Computed values

monoclinic HfO₂ (space group P2₁/c, No. 14), F_O–Nb_Hf complex, charge -1, spin 1/2, on the O site with 3 Hf at a mean 2.08 Å, about C1 symmetry, nucleus: F with 2 Hf at 2.09 to 2.22 Å and 1 Nb at 2.24 Å, part of the defect, 2.24 Å from the atom with the most spin by PBEsol on HSE06 geometries (remark: this charge is never the stable one) => spin density integrated over the atom's Voronoi cell 0.021 electrons